{"formula": "Mn5ZnGa4", "sg": "P4/mmm", "case": "(110) surface, 7.6 Å film", "xc": "HSE03", "calculated VBM–CBM gap [eV]": 0.00}